Calculations on an isolated neutral Ar–Re atom pair (lowest electronic state found, positive if the Re end is positive) with scalar-relativistic r²SCAN yield a dipole moment at R = 0.7 Å of -0.30 D, a dipole moment at R = 0.8 Å of 1.57 D, a dipole moment at R = 0.9 Å of -1.18 D, a dipole moment at R = 1 Å of -0.05 D, a dipole moment at R = 1.1 Å of -0.12 D and a dipole moment at R = 1.2 Å of 0.19 D.
Calculations on gaseous SnH(OH)2 (name: hydridodihydroxotin) with ωB97M-V without VV10//ωB97X-D3(BJ) yield a permanent electric dipole moment of 2.52 D.
With scalar-relativistic r²SCAN, we obtain for an isolated neutral Cr–Sr atom pair (lowest electronic state found, positive if the Sr end is positive) a dipole moment at R = 0.25 Å of 0.91 D, a dipole moment at R = 0.3 Å of 1.39 D, a dipole moment at R = 0.35 Å of 1.90 D, a dipole moment at R = 0.4 Å of 2.56 D, a dipole moment at R = 0.45 Å of 1.58 D and a dipole moment at R = 0.5 Å of 2.57 D.
Calculations on an isolated neutral Pd–Sb atom pair (lowest electronic state found, positive if the Sb end is positive) with scalar-relativistic r²SCAN yield a dipole moment at R = 2.4 Å of -1.70 D.
Calculations on gaseous [Ca(OH)2]2 with PBE0-D3(BJ) yield a total dipole moment of 0.04 D, a highest occupied molecular orbital (HOMO) energy of -7.05 eV, a calculated frontier orbital energy gap of 5.93 eV, an E$_{ZPVE}$ of 135.6 kJ/mol, a standard molar entropy S°_m(298 K) of 414 J/(mol K) and a harmonic IR peak position of the most intense band of 588 cm-1.
Calculations on gaseous WF3 (name: tungsten trifluoride) with ωB97M-V without VV10//ωB97X-D3(BJ) (remark: a ground state's spin is unsure) yield a permanent electric dipole moment of 0.00 D.
Calculations on gaseous NbCl3 with PBE0-D3(BJ) yield a total dipole moment of 0.95 D, a highest occupied molecular orbital (HOMO) energy of -6.39 eV, a calculated frontier orbital energy gap of 2.85 eV, an E$_{ZPVE}$ of 8.4 kJ/mol, a standard molar entropy S°_m(298 K) of 355 J/(mol K) and a harmonic IR peak position of the most intense band of 381 cm-1.
Calculations on gaseous ZrCl2(NMe2)2 (name: dichlorobis(dimethylamido)zirconium) with ωB97M-V without VV10//ωB97X-D3(BJ) yield a permanent electric dipole moment of 4.00 D.